Simulation summary

free-standing Hf<sub>0.5</sub>Zr<sub>0.5</sub>O<sub>2</sub> slab (parent phase: monoclinic P21/c, orientation: (011), cation layers: 8), Hf/Zr alternating plane by plane, after adsorption of 1 H<sub>2</sub>O per side per 38 Å² cell; one-shot HSE06 on r2SCAN+rVV10 orbitals and geometries (remark: not checked against measurements); energy measured from the monoclinic (P21/c) bulk and a reservoir of free H<sub>2</sub>O at 0 K 185.3 meV per cation
free-standing ZrO<sub>2</sub> slab (parent phase: monoclinic P21/c, orientation: (-111), cation layers: 3), H<sub>2</sub>O coverage of 4 per 44 Å² on each side; r2SCAN+rVV10 (remark: not checked against measurements); energy measured from the monoclinic (P21/c) bulk and a reservoir of free H<sub>2</sub>O at 0 K -181.8 meV per cation
free-standing HfO<sub>2</sub> slab (parent phase: monoclinic P21/c, orientation: (-111), cation layers: 8), H<sub>2</sub>O coverage of 4 per 44 Å² on each side; r2SCAN+rVV10 (remark: not checked against measurements); energy measured from the monoclinic (P21/c) bulk and a reservoir of free H<sub>2</sub>O at 0 K -67.6 meV per cation